Simulation summary

compound & space group & method & energy of formation [eV/atom] \\
\hline
ordered Al$_2$GeTe$_{0.9375}$Se$_{0.0625}$ & #81 & HSEsol & -0.3 \\